Q: What does OFR2 give for SiTe2 (Pa-3)?
A: The mean atomic volume is 25.5 Å³ per atom.

Task: estimate the PET-OMat-S+D3(BJ) (machine-learned potential) result for Ca4BiTe2Br (Cmme).
Answer: aggregate shear-wave velocity VS 2.202 km/s and Debye temperature derived from elastic moduli 231.6 K

Q: What does revM06 give for C6H10Se6 (C2) (P = 6 GPa)?
A: The theoretical Eg^dir is 3.303 eV.

Q: What does HSE06 give for ordered Ge0.75Sn0.25Se0.5Te0.5 (P4mm) (under uniaxial strain of +0.8% in the [110] direction)?
A: The theoretical energy gap is 0.59 eV.

Task: estimate the HSE06 result for Sc4Ag2HgAl (R-3m) (on the lattice of Sc4Ag2ZnAl).
Answer: incompressibility 96 GPa

Q: What does HSE06 give for TaNb6WC4 (P3m1) (biaxial ε∥ = -0.5%, (0001) plane)?
A: The density of states within about 0.4 eV of the Fermi energy is 0.278 states/eV per atom, the energy relative to the unstrained structure is 1.164 meV/atom and the average of the two in-plane principal stresses (tension taken as positive) is -2.771 GPa.

Q: What does HSE06 give for Mg5Ni6Al (Immm)?
A: The mean atomic volume is 13.4 Å³ per atom.

Q: What does r2SCAN give for BaVF6 (R-3m) (remark: doubtful)?
A: The orientationally averaged effective hole mass (harmonic average) is 8.325 m_0.